diamond cubic Si (space group Fd-3m), O interstitial defect adjacent to an O interstitial defect, charge 0, Cs symmetry, atom: one of the defect's two O, with 2 Si as neighbours / r2SCAN meta-GGA / ∠(Si–O–Si): 139 degrees
4H-CSi (space group P6_3mc), H interstitial defect adjacent to an O dopant on a C site, 4H polytype, charge -1, C1 symmetry, atom: the defect's O, with 2 Si as neighbours / r2SCAN meta-GGA / ∠(Si–O–Si): 147 degrees
α-quartz O2Si (space group P3_221), O self-interstitial adjacent to a H interstitial defect, charge -1, C1 symmetry, atom: the defect's O, with 2 Si as neighbours / r2SCAN meta-GGA / ∠(Si–O–Si): 134 degrees